Calculated properties

Be7GeN6 [C222, orthorhombic] by DFT-r2SCAN => net spin moment 0.00 μB/atom
Ti2MgN3 [C2/m, monoclinic] by DFT-PBEsol => net spin moment 0.00 μB/atom
IrGeP [Pmn21, orthorhombic] by DFT-HSE06 => net spin moment 0.00 μB/atom
chalcopyrite BeSiAs2 [I-42d] by DFT-HSE06 => net spin moment 0.00 μB/atom
SnPTe3 [R-3, rhombohedral] by HSE06+D3 => net spin moment 0.00 μB/atom
CuBaO2 [P3121, trigonal] by r²SCAN+U (remark: the magnetic order is undecided) => net spin moment 0.25 μB/atom
AlBeSiO3N [Pm, monoclinic] by DFT-r2SCAN => net spin moment 0.00 μB/atom
α-MoB2 [P6/mmm] by DFT-r2SCAN => net spin moment 0.00 μB/atom
CaCdS2 [R-3m] by r²SCAN+rVV10 => net spin moment 0.00 μB/atom
La4Ba3O9 [R3, rhombohedral] by DFT-r2SCAN => net spin moment 0.00 μB/atom
AgCu3Li2 [R-3m, rhombohedral] by DFT-r2SCAN => net spin moment 0.00 μB/atom
TaS2 [P63/mmc, hexagonal] by DFT-r2SCAN (remark: the magnetic order is undecided) => net spin moment 0.24 μB/atom
MgMn2Se2S [P3m1] by DFT-r2SCAN => net spin moment 0.00 μB/atom
UMgLi3O4N [Cm, monoclinic] by DFT-r2SCAN => net spin moment 0.00 μB/atom
(NO2)B2F7 [C2/c] by r²SCAN+rVV10 => net spin moment 0.00 μB/atom
Cu2Na4GeSbS2 [I4/mmm, tetragonal] by vdW-DF3-opt2 => net spin moment 0.00 μB/atom